MACE-MPA-0 (machine-learned potential) run on PtNiAl3 in P3m1 finished: enthalpy of formation = -0.79 eV atom⁻¹
PBE+U run on Ca4Mn2Fe7O17 in P1 finished: enthalpy of formation = -2.18 eV atom⁻¹
SevenNet-l3i5 (machine-learned potential) run on orthorhombic InB2N3 in Cmc2_1 (remark: without LO-TO splitting) finished: top zone-centre optical mode = 1000 1/cm
PW91 run on Mo6CoIr in Pm-3, -0.75% biaxial strain in the (111) plane finished: net magnetic moment μ = 0.21 μ_B/atom